[r²SCAN+rVV10] vitreous Al2O3, one Kr atom, at the transition state in the bottleneck of one simulation cell, centered 1.73 Å from the nearest atom of the unperturbed glass, shortest contact Kr···O 2.57 Å (remark: a learned potential made the glass; bonds of the glass change; the gas only turns or shifts at the saddle; one of the path's saddles is unconfirmed, so the barrier may be too low; a lower path may be missing): QTAIM charge of Kr = -0.02 e, maximum displacement d_max of any glass atom = 1.45 Å, strain energy stored in the glass = 5.71 eV, residual deformation energy of the host after guest removal = 2.98 eV
[HSE06 on r²SCAN+rVV10 geometries] rock salt Al0.75Sc0.25N with Ge on 18.8% of the cation sites and compensating vacancies on 6.25% of the cation sites, stress-free, one quasi-random Al24Sc12Ge9N48 cell (remark: this method missed its lab check): calculated energy band gap (counting any defect levels) = 2.9 eV
[PBE0-D3(BJ)//ωB97X-D3(BJ)] gas-phase dissociative electron attachment e⁻ + InMe2(tBu) → InMe(tBu) + CH3⁻ (remark: not checked against measurements): thermodynamic threshold (T = 0 K) = 2.59 eV
[HSE06+rVV10 on r²SCAN+rVV10 geometries] one Co atom on free-standing monolayer 1T-HfS2 with two S vacancies, one in each face and as close as they can be (remark: not checked against measurements): through-plane migration barrier across the sheet from the landing site = 1.52 eV
[LAK on r²SCAN geometries] InGaZnO4 (amorphous, quench rate = 270 K/ps), O atom (bonded to 1 In, 1 Ga and 2 Zn; 2.78 Å from the defect) at an O vacancy (charge 0; the missing O was bonded to 1 In and 2 Ga; nearest metals Ga at 1.7 Å, In at 2.0 Å, Ga at 2.1 Å, Ga at 3.0 Å and Zn at 3.3 Å) (remark: such values missed their lab check; a learned potential made the glass): ¹⁷O quadrupolar coupling constant C_Q = 1.76 MHz
[r²SCAN on HSE06 geometries] monoclinic HfO2 [P21/c], interstitial Ti, charge -1, spin 1/2, about C1 symmetry, nucleus: Hf with 7 O at 2.03 to 2.25 Å, 5.15 Å from the atom with the most spin: atomic spin population (Voronoi partitioning) = 0.009 electrons
[DFT-r2SCAN] (0 0 1) In surface [I4/mmm], body-centred tetragonal structure, 17.7 Å slab, relaxed in the 1×1 cell, cut between atomic planes 2.52 Å apart, for the outermost In atom (remark: in r2SCAN the structure is unstable, or nearly so, even before it's strained): outward relaxation relative to the bulk-terminated position = -0.09 Å, displacement parallel to the surface from the ideal bulk site = 0.00 Å, Bader charge = 0.05 e, nearest-neighbour In-In distance = 3.227 Å
[r²SCAN + T-matrix and Boltzmann transport] 4H-CSi, Ag on the Si site, polytype 4H, site Si(h), charge state 0, 3 unpaired e⁻, defect conc. 1E20/cm³ (remark: this method missed its lab check; leaves out scattering by the defect's spin or reorientation): average inverse relaxation time for phonon-defect scattering at 2 THz = 1.5 ns⁻¹, average inverse relaxation time for phonon-defect scattering at 3 THz = 34 ns⁻¹, average inverse relaxation time for phonon-defect scattering at 4 THz = 650 ns⁻¹, average inverse relaxation time for phonon-defect scattering at 6 THz = 54 ns⁻¹, average inverse relaxation time for phonon-defect scattering at 8 THz = 72 ns⁻¹, average inverse relaxation time for phonon-defect scattering at 12 THz = 100 ns⁻¹
[DFT-PBEsol] diffusion of the Al self-interstitial along the coincidence interface of Al-terminated θ-CuAl2(001) with TiN(001), matched at 1:4 surface cells, rotated by 0°, TiN strained by 0.3% and 0.3% (remark: the same calculation in r2SCAN missed its lab check; an idealized interface; the defect's lowest form includes an antisite, and might come apart): migration barrier along [010] = 0.27 eV, migration barrier along [-100] = 0.27 eV, migration barrier along the easiest direction, referenced to bulk = -0.60 eV, migration barrier in the easiest direction minus the bulk's, plus the segregation energy = -1.63 eV
[DFT-r2SCAN] O vacancy with added N near the amorphous Al2O3/amorphous InGa3Zn2O8 interface, 0.4 angstroms inside the Al2O3 (amorphous) from interface 2 (remark: one site in one model; includes a wider rearrangement of the stack; a lower structure may be missing; an unsure charge correction; not checked against measurements): binding energy of N relative to a free N atom (positive if bound), Fermi level at the VBM of amorphous InGa3Zn2O8 = 5.31 eV, energy gain on capture of a free N atom (positive if bound), Fermi level at the centre of the a-InGa3Zn2O8 gap = 3.60 eV
[transition-state theory on optB88-vdW//r²SCAN+rVV10] clean molybdenum (110) surface, reaction Mo(PhEt)2 → Mo(PhEt)* + PhEt* (Mo(PhEt)2 = bis(ethylbenzene)molybdenum) at a full inhibitor layer of butanethiol (bound by BuSH → C4H9S* + ½ H2; 5.9 per nm²), less one molecule per cell,, A = 1.54 nm², P = 10 Pa (remark: not checked against measurements; a structure isn't fully relaxed; from a constrained structure, not a true saddle; the final products' energy is unknown; the inhibitors move aside, over an unknown barrier; with estimated vibrations): log10 of the net rate per site in s⁻¹ at 150 °C, ignoring competing reactions = -95.1, log10 of the net rate per site in s⁻¹ at 250 °C, ignoring competing reactions = -77.1, log10 of the net rate per site in s⁻¹ at 350 °C, ignoring competing reactions = -64.9
[DFT-r2SCAN] wurtzite GaN, vacancy–Li defect pair (V_N–Li_Ga), total magnetization (μB): 0 for q = +1, 1 for q = 0 (remark: one charge is never the lowest (negative U); such values missed their lab check): reorganisation energy λ for q = +1, starting at the q = 0 equilibrium geometry = 0.81 eV, Huang-Rhys parameter for charge state +1, from the relaxed geometry of charge state 0 = 37, effective phonon energy at charge +1, +1/0 configuration coordinate = 19 meV, reorganisation energy λ for q = 0, starting at the q = +1 equilibrium geometry = 0.97 eV, Huang-Rhys parameter for charge state 0, from the relaxed geometry of charge state +1 = 41, effective phonon energy at charge 0, +1/0 configuration coordinate = 21 meV